Formula, System, Method, Remark, Mean Bader charge before the modification (lifted surface O bonded to 1 H of the added atoms) [e], Mean Bader charge after the modification (lifted surface O bonded to 1 H of the added atoms) [e]
AlN(0001) after 8.0 HF per nm² adsorb on a surface having three Al–OH and one Al–H₂O per four top-layer Al atoms, surface area of 1.00 nm² per cell, r2SCAN+rVV10, "a rebuilt layer, which a real surface needn't reach; the polar slab has an unscreened field; the starting surface has a lower form", -1.44, -1.27